First-principles data

With PBE+D3(BJ), we obtain for MoReTe4 in Cm (+1.5% shear strain between [010] and [100]) a density of states within about 0.2 eV of the Fermi level of 0.445 states/eV per atom, an energy relative to the unstrained cell of 0.371 meV/atom and a shear stress of 0.327 GPa. Calculations on Nb3V2CN4 in Amm2 (+1.5% biaxial strain in the (010) plane) with PBEsol yield a volume of 10 Å³ per atom. With SevenNet-l3i5 (machine-learned potential), we obtain for SrBi2TiO6 in R32 a formation energy of -1.9 eV per atom. Calculations on VNbN<sub>2</sub> in Pmma, no. 51 with PBEsol yield a density of states within about 0.2 eV of the Fermi level of 0.335 states/eV per atom. Calculations on Nb2AsP in Imm2 (+2% biaxial strain in the (100) plane) with r2SCAN (remark: doubtful: the k-mesh, or the interpolation on it, may be too coarse) yield a mean Fermi velocity of 3.704 10⁵ m/s. With LDA, we obtain for Al<sub>5</sub>Cu in Pmmn, no. 59 (pressure: 4.5 GPa) a density of states within about 0.4 eV of the Fermi level of 0.387 states/eV per atom. Calculations on YB<sub>6</sub> in Pm-3m, no. 221 with r2SCAN yield a lowest optical phonon at the zone centre (negative if imaginary) of 116.1 cm⁻¹. Calculations on MgZn2O3 in P3m1 (P3m1 order with 33% unlike pairs) with rigid-ion Morse (force field) yield a volume of 12 Å³ per atom.